{"formula": "ordered HfGe0.5Si0.5O4", "sg": "C2/m, #12", "xc": "LDA", "mean distance d_avg of the 6 nearest atoms from the Hf site [Å]": 2.040}
{"formula": "HfPtSe4", "sg": "P2/m", "xc": "PBE+D3(BJ)", "mean distance d_avg of the 6 nearest atoms from the Hf site [Å]": 2.666}
{"formula": "ordered Ti0.5Hf0.5SeTe", "sg": "Pm, #6", "xc": "PBE+D3(BJ)", "mean distance d_avg of the 6 nearest atoms from the Hf site [Å]": 2.747}
{"formula": "ordered Ti0.25Hf0.75O2", "sg": "C2/m, #12", "xc": "PBE", "mean distance d_avg of the 6 nearest atoms from the Hf site [Å]": 2.089}
{"formula": "HfGeSiN4", "sg": "Cm, #8", "xc": "PBEsol", "mean distance d_avg of the 6 nearest atoms from the Hf site [Å]": 2.140}
{"formula": "HfSi3O8", "sg": "C2/m, #12", "xc": "LDA", "mean distance d_avg of the 6 nearest atoms from the Hf site [Å]": 2.021}
{"formula": "HfGe2SiO8", "sg": "P2, #3", "xc": "PBE", "remark": "doubtful", "mean distance d_avg of the 6 nearest atoms from the Hf site [Å]": 2.089}